Simulation summary

We ran r²SCAN on cleavage along the (01-12) plane of Al1 N1 (space group P63mc, No. 186) (wurtzite, corrugated cleavage with the two halves interlocking by 0.61 Å, N-terminated on both faces) (remark: this cut was chosen for its relaxed work, and a flat one may break fewer bonds; on a k-mesh that may miss the band edges) and found that its calculated band-gap energy at an unrelaxed cleavage opening of 1.05 Å is 1.42 eV, its calculated band-gap energy at an unrelaxed cleavage opening of 1.4 Å is 0.36 eV, its calculated band-gap energy at an unrelaxed cleavage opening of 1.9 Å is 0.38 eV, its calculated band-gap energy at an unrelaxed cleavage opening of 2.6 Å is 0.23 eV and its calculated band-gap energy at an unrelaxed cleavage opening of 3.6 Å is 0.00 eV.
When ordered Si-for-P substitution (1 per 8 P sites) in In1 P1 (space group F-43m, No. 216) (electrically neutral F-43m cell of In8P7Si, shear loading along [11-2] on (111), fully relaxed apart from the imposed shear) is calculated with r²SCAN (remark: on a k-mesh that may miss the band edges), the calculated band gap at 38.5% shear strain (highest occupied to lowest unoccupied level, zero if the dopant adds carriers) is 0.00 eV and the calculated band gap at 42% shear strain (highest occupied to lowest unoccupied level, zero if the dopant adds carriers) is 0.00 eV.